{"formula": "amorphous HfO2 with 6.7 OH per nm²", "case": "reaction O-H* + Mo(PhEt)2 → O-Mo(PhEt)(PhEt·H)* (Mo(PhEt)2 = bis(ethylbenzene)molybdenum), 1.19 nm² cell", "xc": "rev-vdW-DF2//r2SCAN+rVV10", "remark": "not checked against measurements; one patch of a glass that a learned potential made", "reaction energy (from the separated reactants to the adsorbed products) [eV]": -0.73}